BeRu<sub>3</sub>V<sub>2</sub> (P4/mmm), (102) facet by r2SCAN => surface energy γ 2.99 J m-2
Li2ReBr6 (C2/m), (11-2) surface by r2SCAN+rVV10 => surface energy γ 0.20 J m-2
Ga<sub>3</sub>MgSc<sub>5</sub> (P6<sub>3</sub>/mcm), (10-12) facet by r2SCAN => surface energy γ 1.38 J m-2
Ba<sub>24</sub>NiO<sub>40</sub>Sn<sub>7</sub> (I-4), (110) facet by r2SCAN => surface energy γ 0.76 J m-2
O<sub>11</sub>V<sub>6</sub> (P-1), (010) facet by r2SCAN => surface energy γ 1.06 J m-2
GeSe<sub>4</sub>Sr<sub>2</sub> (P2<sub>1</sub>/m), (10-1) facet by r2SCAN+rVV10 => surface energy γ 0.38 J m-2
Hf<sub>2</sub>NSn MAX phase, (0001) facet by r2SCAN => surface energy γ 1.49 J m-2
Ag<sub>2</sub>AsCuSe<sub>4</sub> (I-42m), (110) facet by r2SCAN+rVV10 => surface energy γ 0.35 J m-2